| Crystal | Symmetry | System | Functional | Isotropic ¹³C hyperfine coupling a [MHz] | Axial ¹³C hyperfine coupling b (A∥ = a + 2b) [MHz] | Net spin on the atom (in its Voronoi cell) [electrons] |
|---|---|---|---|---|---|---|
| 4H-SiC | P63mc | Mg on Si's site, 4H polytype, charge 0, spin 1, on the quasi-cubic site of Si, about Cs symmetry, nucleus: C with 4 Si at 1.88 to 1.90 Å, 2.89 Å from the atom with the most spin, mean of 2 alike | PBEsol on HSE06 geometries | 4.81 | 3.05 | 0.057 |